DFT results

We ran PET-OMat-S (machine-learned potential) on Sr₂AlTaO₆ (C2/m, No. 12) (+1.5% [010] uniaxial strain) and found that its energy relative to the unstrained cell is 2.147 meV/atom and its uniaxial stress, positive in tension is 3.800 GPa.
We ran PET-OMat-S (machine-learned potential) on KScSn₂O₆ (Pmm2, No. 25) (under biaxial strain of +1.5% in the (010) plane, other dimensions fixed) and found that its energy relative to the unstrained cell is 4.383 meV/atom and its mean in-plane stress, positive in tension is 3.197 GPa.
We ran SevenNet-0 (machine-learned potential) on Bi₂TaSbO₈ (Cm, No. 8) (biaxially strained by +0.75% in the (010) plane) and found that its energy relative to the unstrained cell is 0.626 meV/atom and its mean in-plane stress, positive in tension is 0.916 GPa.
When Li₂FeNiO₄ (I4̄m2, No. 119) (biaxially strained by +0.8% in the (110) plane) is calculated with SevenNet-0 (machine-learned potential), the energy relative to the unstrained cell is 0.578 meV/atom and the mean in-plane stress, positive in tension is 1.275 GPa.
When Pb₂ZrTiO₆ (I4mm, No. 107) (biaxially strained by -1.6% in the (001) plane) is calculated with PET-MAD-S 1.6 (machine-learned potential), the energy relative to the unstrained cell is 4.113 meV/atom and the mean in-plane stress, positive in tension is -2.648 GPa.
When Li₂TaNbO₆ (R3̄, No. 148) (shear strain of +2.25% between the [112̄0] and [11̄00] directions) is calculated with DFT (PBE), the energy relative to the unstrained cell is 1.839 meV/atom and the shear stress is 2.407 GPa.
We ran DFT-LDA on Se (P3121) (+1.5% uniaxial strain along [0001], other dimensions held) and found that its energy relative to the unstrained cell is 1.854 meV/atom and its uniaxial stress, positive in tension is 1.682 GPa.
We ran PBE+D3(BJ) on Ga₄TeSeS₂ (P3m1, No. 156) (biaxially strained by -3% in the (0001) plane) and found that its energy relative to the unstrained cell is 16.93 meV/atom and its mean in-plane stress, positive in tension is -3.798 GPa.
When LuAl₃O₆ (R3, No. 146) (+0.8% [11̄00] uniaxial strain) is calculated with PET-MAD-S 1.6+D3(BJ) (machine-learned potential), the energy relative to the unstrained cell is 0.588 meV/atom and the uniaxial stress, positive in tension is 2.469 GPa.
When KLaTi₂O₆ (Pmm2, No. 25) (+2.4% [001] uniaxial strain) is calculated with DFT (PBE), the energy relative to the unstrained cell is 0.749 meV/atom and the uniaxial stress, positive in tension is 0.928 GPa.
We ran MACE-MPA-0 (machine-learned potential) on a sheet of CdSn3O4 (-1% uniaxial strain in its plane, at right angles to a shortest lattice vector) and found that its energy relative to the unstrained cell is 0.664 meV/atom and its uniaxial stress, positive in tension is -0.547 N/m.
We ran SevenNet-0+D3(BJ) (machine-learned potential) on SnSi₇C₈ (R3m, No. 160) (shear strain of +1.2% between the [0001] and [11̄00] directions) and found that its energy relative to the unstrained cell is 0.482 meV/atom and its shear stress is 1.174 GPa.
When WMoS₂Se₂ (P6̄m2, No. 187) (biaxially strained by -1.5% in the (0001) plane) is calculated with DFT-LDA, the energy relative to the unstrained cell is 7.640 meV/atom and the mean in-plane stress, positive in tension is -4.369 GPa.
When Pd₂As (Cmc2₁, No. 36) (biaxially strained by +0.75% in the (001) plane) is calculated with SevenNet-0 (machine-learned potential), the energy relative to the unstrained cell is 1.319 meV/atom and the mean in-plane stress, positive in tension is 0.419 GPa.
When HfSnSi2O8 (P2) (+2% biaxial strain in the (010) plane) is calculated with PET-OMAD-S (machine-learned potential), the energy relative to the unstrained cell is 6.710 meV/atom and the mean in-plane stress, positive in tension is 4.825 GPa.
When Hf₂Au (I4/mmm, No. 139) (uniaxial [100] strain of -2.25%, laterally clamped) is calculated with PET-OMat-S (machine-learned potential), the energy relative to the unstrained cell is 6.818 meV/atom and the uniaxial stress, positive in tension is -4.824 GPa.
We ran SevenNet-l3i5 (machine-learned potential) on GeSi₂O₆ (C2, No. 5) (biaxially strained by +3% in the (001) plane) and found that its energy relative to the unstrained cell is 5.439 meV/atom and its mean in-plane stress, positive in tension is 2.045 GPa.
We ran DFT-LDA on calcite-type ScBO3 (R-3c) (+3.6% biaxial strain in the (0001) plane) and found that its energy relative to the unstrained cell is 27.83 meV/atom and its mean in-plane stress, positive in tension is 12.62 GPa.
We ran PET-OMAD-S (machine-learned potential) on HfNi₄Sn (F4̄3m, No. 216) (biaxially strained by -2% in the (001) plane) and found that its energy relative to the unstrained cell is 7.263 meV/atom and its mean in-plane stress, positive in tension is -4.519 GPa.
We ran SevenNet-l3i5 (machine-learned potential) on LaYTa₂O₈ (P2, No. 3) (under biaxial strain of +2.4% in the (001) plane, other dimensions fixed) and found that its energy relative to the unstrained cell is 11.72 meV/atom and its mean in-plane stress, positive in tension is 5.514 GPa.
We ran SevenNet-0 (machine-learned potential) on VMnNi₆ (Pmm2, No. 25) (shear strain of +3% between the [010] and [100] directions) and found that its energy relative to the unstrained cell is 1.903 meV/atom and its shear stress is 1.819 GPa.
When SiSn (C2/c) (-1% biaxial strain in the (001) plane) is calculated with MACE-MPA-0 (machine-learned potential), the energy relative to the unstrained cell is 1.296 meV/atom and the mean in-plane stress, positive in tension is -0.769 GPa.
When Al2PAs (R3m) (-3.6% biaxial strain in the (11-20) plane) is calculated with PBE+D3(BJ), the energy relative to the unstrained cell is 28.96 meV/atom and the mean in-plane stress, positive in tension is -6.013 GPa.
When sulphotsumoite (Bi₃Te₂S) (biaxially strained by -2.4% in the (0001) plane) is calculated with PBE+D3(BJ), the energy relative to the unstrained cell is 8.284 meV/atom and the mean in-plane stress, positive in tension is -1.811 GPa.